| Compound | Space group | System | Theory | Remark | Result |
|---|---|---|---|---|---|
| Cu at the Ir/α-Al₂O₃ coincidence phase boundary, (111) plane of Ir against the Al-terminated (0001) plane of α-Al₂O₃ | - | one solute atom per 0.77 nm², matched at 3:1 surface cells, rotated by 30°, Al2O3 strained by -1.1% and -1.1% | RPBE | not checked against measurements; an idealized interface, with no sites tried inside the Al2O3; the cell's two interfaces act on each other across the thin layer | segregation energy from a substitutional site in bulk Ir (negative if bound) (most stable site) -0.37 eV |
| Ge(110) with H termination away from the reaction site | - | reaction F* + H* → HF(g) (recombinative desorption) at two bonded surface atoms (Ge-F and Sn-H), 1.36 nm² cell | transition-state theory on HSE06-D3(BJ)//r2SCAN+rVV10 | r2SCAN+rVV10 missed its lab check on barriers | log10 of the rate constant of crossing the barrier in s⁻¹ (300 °C) -4.4; log10 of the rate constant of crossing the barrier in s⁻¹ (400 °C) -1.8; log10 of the rate constant of crossing the barrier in s⁻¹ (500 °C) 0.1 |
| a-InGaO (In:Ga = 2:1) | - | 11 O atoms (those within 4 Å of the defect) at an O vacancy holding one H (charge +1; as H on metal; the missing O was bonded to 2 In and 1 Ga; nearest metals Ga at 2.0 Å, In at 2.1 Å, In at 2.2 Å, In at 3.4 Å and In at 3.6 Å) | r2SCAN | not checked against measurements; a learned potential made the glass; includes a lasting rearrangement of the glass; without the cell's charged background, about 0.2 eV higher per unit of positive charge | mean initial-state O 1s binding-energy shift (relative to the same atoms without the defect) 0.07 eV |
| Cl dopant at the O site of amorphous Ga-Zn-O with cation ratio Ga:Zn = 1:1 | - | mean over sites | r2SCAN + transition-state theory | a learned potential made the glass; not checked against measurements; a lower hop is often missed; one hop doesn't show how mobile it is | log10 of the lowest-barrier hop's rate per second (charge +1, Cl moves to another place, at 100 °C) -6.8; log10 of the lowest-barrier hop's rate per second (charge +1, Cl moves to another place, at 250 °C) -1.0; log10 of the lowest-barrier hop's rate per second (charge +1, Cl moves to another place, at 400 °C) 2.1 |
| amorphous Si₄₀O₄₀N₁₈C₁₀H₁₄ cell representing SiOCN with 11 at.% H | - | reaction Si-C + HBr → Si-Br + H-C of one molecule with one Si-C bond, at one 2.03 Å bond picked for a low transition state, with the attacked Si bonded to 1 O, 1 N and 2 C, and the leaving C to 4 Si at angles of 99°, 115° and 116° to the bond | rev-vdW-DF2 on r2SCAN+rVV10 geometries | barely checked against measurements; the glass is a bond-switching model; probably about 0.2 eV too low, to judge by coupled cluster on molecules; the highest of 2 saddles | transition-state energy (relative to the free gas and the empty glass) 0.74 eV; activation barrier (from the molecule's lowest state beside the bond) 1.28 eV |
| beta-gallium oxide | - | Zr at the Ga position next to Ca at the Ga position, in its lowest form at each charge | HSE06 | not checked against measurements | change in formation energy at a hydrostatic volume change of -1.5% (charge 0) 359 meV; change in formation energy at a hydrostatic volume change of +1.5% (charge 0) -353 meV; change in formation energy at -2% biaxial strain in the (001) plane (charge 0) 679 meV; change in formation energy at +2% biaxial strain in the (001) plane (charge 0) -706 meV; change in formation energy at -1% strain under uniaxial stress along [100] (charge 0) 77 meV; change in formation energy at +1% strain under uniaxial stress along [100] (charge 0) -76 meV |
| theta-alumina | - | Mg at the Al position next to F at the O position, charge -1, spin 1/2, on the O site with 3 Al at a mean 1.83 Å and the Al site with 6 O at a mean 1.93 Å, about C1 symmetry, nucleus: O with 4 Al at 1.80 to 1.98 Å, 1.8 Å from the atom with the most spin | HSE06 | this charge is never the stable one | isotropic ¹⁷O hyperfine coupling a -78.7 MHz; axial ¹⁷O hyperfine coupling b (A∥ = a + 2b) -5.21 MHz; quadrupole coupling eQVzz/h of ¹⁷O -0.44 MHz; field-gradient asymmetry η 0.82; net spin on the atom (in its Voronoi cell) 0.047 electrons; net s spin on the atom (in its PAW sphere) 0.008 electrons |
| amorphous In-Ga-Zn-O (In:Ga:Zn = 2:3:1) | - | O atom (bonded to 2 In and 1 Ga; to 2 In, 1 Ga and 1 Zn without the defect; 2.96 Å from the defect) at an O vacancy (charge 0; the missing O was bonded to 3 In and 1 Ga; nearest metals In at 1.7 Å, In at 2.3 Å, Ga at 2.5 Å, Ga at 2.8 Å and In at 2.8 Å) | HSE06 on r2SCAN geometries | such values missed their lab check; a learned potential made the glass; the sign means little, as η is near 1 | quadrupole coupling C_Q of ¹⁷O 3.80 MHz |
| HfO2 | Pca21 | Sc on Hf's site next to Zr on Hf's site, charge 0, spin 1/2, about C1 symmetry, nucleus: O with 3 Hf at 2.02 to 2.21 Å, 2.59 Å from the atom with the most spin | HSE06 | the electron may be partly the host's own | principal ¹⁷O hyperfine value (smallest in size) 0.43 MHz; principal ¹⁷O hyperfine value (middle in size) 0.67 MHz; principal ¹⁷O hyperfine value (largest in size) -39.7 MHz; core-polarization part of the isotropic ¹⁷O hyperfine coupling 11.2 MHz |
| Ga₂SSe bilayer of GaSe-type layers in AbbA BaaB stacking, the lower layer Se-Ga-Ga-S and the upper S-Ga-Ga-Se from the bottom | - | sites lettered from the bottom, anions in capitals | rev-vdW-DF2 with spin-orbit coupling | not checked against measurements | valence band maximum relative to the vacuum above (at 0.14 of the way from Γ to K) -5.774 eV; share of the valence band maximum on layer 1 from the bottom 50 %; share of the valence band maximum on layer 2 from the bottom 50 %; conduction band minimum relative to the vacuum above (at Γ) -4.095 eV; share of the conduction band minimum on layer 1 from the bottom 50 %; share of the conduction band minimum on layer 2 from the bottom 50 % |
| hafnon (hafnium silicate) | - | vanadium at the Hf position, in its lowest form at each charge | r2SCAN | not checked against measurements | relaxation volume (charge -2, Fermi level at the valence band top) 5.2 Å³; relaxation volume (charge -2, Fermi level at the conduction band bottom) -2.7 Å³ |
| bare Ti(0001) | - | ordered monolayer of the thiol C18H38S (R-SH → RS* + ½ H2, R = octadecyl), 3.85 molecules per nm², 2 per cell | rev-vdW-DF2 | this kind of calculation missed its lab check; r2SCAN+rVV10's magnetism here may be an artefact; such tilts were far too large; without spin, though the layer may be magnetic | mean tilt of the tails from the surface normal 50 degrees |
| MgO (magnesium oxide) | - | Ga at the Mg position next to Ga at the Mg position, in its lowest form at each charge | DD-r2SCAN | the pair may not be bound; not checked against measurements | lowest principal value of the elastic dipole (positive if it expands the crystal) (charge -2, Fermi level at the valence band top) 27.8 eV; middle principal value of the elastic dipole (positive if it expands the crystal) (charge -2, Fermi level at the valence band top) 32.6 eV; highest principal value of the elastic dipole (positive if it expands the crystal) (charge -2, Fermi level at the valence band top) 39.0 eV |
| a-InZnO (In:Zn = 1:5) | - | O atom (bonded to 1 In and 3 Zn; 3.66 Å from the defect) at an O vacancy with one H 3.5 Å away (charge -1; as H on metal; the missing O was bonded to 1 In and 3 Zn; the metals nearest to the vacant site are In at 1.6 Å, Zn at 1.9 Å, Zn at 2.6 Å, Zn at 2.6 Å and Zn at 3.0 Å) | HSE06 on r2SCAN geometries | such values missed their lab check; a learned potential made the glass; metals trap two of the electrons, and in HSE06 such forms are almost never as stable as charge +1; includes a lasting rearrangement of the glass | quadrupole coupling C_Q of ¹⁷O 3.32 MHz |
| regular O atom near the interface of Al2O3 on As-terminated In0.5Ga0.5As(001) | - | 1.0 Å into the amorphous Al2O3 from interface 1, the upper As-terminated (001) face of In0.5Ga0.5As against Al2O3, total charge +1, reaction: H in a bond of the channel → H on the interface's O | HSE06 | one path at one site in one model; not checked against measurements | forward barrier 0.70 eV; reverse barrier 0.51 eV; reaction energy (final less initial state) 0.19 eV |
| BN (boron nitride) | F-43m, cubic | missing N atom next to Si at the B position, charge +1, spin 1/2, about Cs symmetry, nucleus: N with 3 B at 1.55 to 1.58 Å and 1 Si at 1.81 Å, 2.97 Å from the atom with the most spin, mean of 2 alike | HSE06 | - | net p spin on the atom (in its PAW sphere) 0.015 electrons |
| 4H-silicon carbide | - | Be at the Si position next to Al at the Si position, in its lowest form at each charge | HSE06 | the pair may not be bound; not checked against measurements | relaxation volume (charge -2, Fermi level at the valence band top) 3.7 Å³; relaxation volume (charge -2, Fermi level at the conduction band bottom) 2.9 Å³; slope of the formation energy with tensile biaxial strain in the (001) plane (charge -2, Fermi level at the valence band top) -42 meV/%; slope of the formation energy with tensile strain under uniaxial stress along [100] (charge -2, Fermi level at the valence band top, minimum over orientations) -28 meV/%; slope of the formation energy with tensile strain under uniaxial stress along [100] (charge -2, Fermi level at the valence band top, maximum over orientations) -11 meV/% |
| a CuInP2S6-type monolayer of CuYP2S6 | - | in a form with the mobile ion in the middle plane, moved towards the other metal, on the polar form's lattice | r2SCAN+rVV10 | not checked against measurements | energy relative to the polar form 134.56 meV per 10-atom cell |
| single sheet of AlSe in the GaSe structure type on a polar single sheet of Ga₂Se₃ in the α-In₂Se₃ structure type | - | 1×1 on 1×1 cells, the polar layer strained to fit, the polar layer's dipole towards GaSe-type AlSe, which lies on its fourfold side | r2SCAN+rVV10 | not checked against measurements | valence band maximum relative to the vacuum above (at 0.28 of the way from Γ to M) -4.963 eV; share of the valence band maximum on layer 1 from the bottom 100 %; share of the valence band maximum on layer 2 from the bottom 0.00 %; conduction band minimum relative to the vacuum above (at M) -3.852 eV; share of the conduction band minimum on layer 1 from the bottom 24 %; share of the conduction band minimum on layer 2 from the bottom 76 % |
| a-InZnO (In:Zn = 1:1) | - | O atom (bonded to 1 In and 3 Zn; 2.98 Å from the defect) at an O vacancy (charge +2; the missing O was bonded to 3 In and 1 Zn; nearest metals Zn at 1.8 Å, In at 2.5 Å, In at 2.7 Å, In at 2.7 Å and Zn at 3.0 Å) | r2SCAN | such values missed their lab check; a learned potential made the glass; includes a lasting rearrangement of the glass | quadrupole coupling C_Q of ¹⁷O -2.81 MHz; field-gradient asymmetry η 0.35 |
| bare W(110) | - | Zn atom (bonded to 4 W of the surface) of the adsorbed product of the step ZnEt* → Zn* + Et* (earlier: ZnEt2 dissociates at its bond to Et), coverage 0.88 per nm² | r2SCAN+rVV10 | the product may have lower forms | shortest bond length Zn-W (to the surface) 2.56 Å; longest bond length Zn-W (to the surface) 2.98 Å; height above the adsorbate-free surface's top heavy atom 2.0 Å |
| system of one Se atom and a single unsupported 1H-MoS₂ sheet without defects | - | - | RPBE-D3(0) on r2SCAN+rVV10 geometries | barely checked against measurements | binding energy (at its deepest site, against the free atom, positive if bound) 1.52 eV |
| CH₃ on O-precovered Ru(0001) (11.8 O/nm²) | - | 1.02 nm² cell | optB88-vdW//rev-vdW-DF2 | the same calculation in rev-vdW-DF2 missed its lab check on clean surfaces | adsorption energy (negative if bound) -1.57 eV; change in adsorption energy from the clean surface (positive if weaker) 0.76 eV |
| gas-phase reaction Cu(Me-amd) + CH₃ → Cu(CH₃NC(CH₃)NCH₂) + CH₄ | - | Me-amd: N,N'-dimethylacetamidinate | CCSD(T)//ωB97X-D3(BJ) | the same calculation in ωB97M-V missed its lab check on transition metals' reaction enthalpies | reaction enthalpy at 298 K -103.7 kJ/mol |